With r2SCAN+D3(BJ), we obtain for K₂PdF₆ (potassium hexafluoropalladate(IV)) in P3̄m1, #164 (remark: without LO-TO splitting) an ω_max(Γ) of 595 cm^-1.
Calculations on InScOSe₂ in P4/nmm, #129 with MS1 yield an atomic volume of 21.2 Å³/atom.
Calculations on CdZnMgSe₂Te in P1, #1 with DFT-PBEsol yield a modulus of rigidity (Hill average) of 17.44 GPa, a Young's modulus E in the Hill approximation of 46.81 GPa, a highest zone-center phonon frequency of the computed cell of 282.1 cm^-1, an E_mix (ref. MgZn₂Se₂Te and MgCd₂Se₂Te, both Cm) of 1.379 meV atom⁻¹, a ν (Hill average) of 0.342 and a polycrystalline P-wave velocity of 3.836 km/s.
With rVV10, we obtain for SnVSSe₃ in Cm, #8 (remark: doubtful: it relaxed to a cell whose proportions differ from the given one's by over 8%) a lowest ω_opt(Γ) (< 0 if imaginary) of 25.62 cm^-1.
With evGW0@PBEsol, we obtain for alpha-bismuth trioxide (biaxially strained by -0.8% in the (001) plane) a theoretical bandgap of 3.21 eV. In experiments on unstrained Bi2O3 (α, monoclinic, P21/c), the band gap is 2.8 eV.
Calculations on BaSbAs in P3m1 with DFT-PBEsol yield an E_form of -0.74 eV/atom.
With r2SCAN+rVV10, we obtain for CaZnOS (calcium zinc oxysulfide) in P6₃mc, #186 an atomic volume of 17.0 Å³/atom.
With DFT-HSE06, we obtain for VTe₂ (vanadium(IV) telluride) in R3m, #160 (at the lattice parameters of TaTe₂) a density of electronic states g(E) within roughly 0.2 eV on either side of the Fermi level of 0.251 states/eV per atom, a spin polarization ratio near the Fermi energy of 48.56 % and a largest single-site spin moment (m_max) of 1.528 μ_B.